crystal & system & method & peak pull-back force F$_{max}$(Cl) [eV/Å] & vertical distance risen by Cl at the point of strongest force [Å] & polar emission angle as the Cl comes clear of the surface [deg] & in-plane E$_k$ of the Cl recoil as it escapes the surface [eV] & kinetic energy in the slab upon escape of the chlorine atom [eV] & max. displacement in the slab as the Cl gets clear [Å] \\
\hline
surface obtained by adding 1.2 Cl atoms per nm² to bare Mo(110) & recoil ejection of Cl from the surface, one trajectory with 4.639 eV imparted along the outward normal to the topmost atom, Cl, held to the surface by 3 Cl-Mo bonds, 0.84 nm² surface cell at 0 K & r2SCAN molecular dynamics & 2.03 & 0.69 & 4 & 0.00 & 0.07 & 0.16 \\